Simulation summary

Cs4MgSb2 (space group R-3m) by r²SCAN+rVV10 -> volume per atom 55 Å³/atom
ZnInNS (space group R3m) by HSE06 with spin-orbit coupling where it matters, at 300 K -> HSE06 electron DOS mass 0.12 m_0
Al2S3 (space group Pnma) by r²SCAN -> lattice contribution to the thermal conductivity along a at 300 K (Boltzmann transport, r2SCAN functional) 5.33 W/mK, lattice thermal cond. κ$_{latt}$ ∥ b (T = 300 K, r2SCAN, Boltzmann eq.) 15.11 W/mK, c-axis phonon thermal conductivity κ$_{ph}$ at T = 300 K (Boltzmann transport equation, r²SCAN meta-GGA) 5.66 W/mK, thermal-conductivity-weighted median phonon mean free path at 300 K from r2SCAN BTE calculations 49.9 nm, lattice contribution to the thermal conductivity at 300 K (directional average, single isotope per element, r2SCAN + BTE) 8.74 W/mK, 4ph scattering rate Γ$_{4ph}$ normalised by the total rate for heat-carrying modes at 300 K (BTE with r2SCAN force constants) 4.4 %
AlMoO$_{3}$ (space group P6$_{3}$/mmc) by r²SCAN+U -> shear modulus G 88 GPa, Young's modulus 232 GPa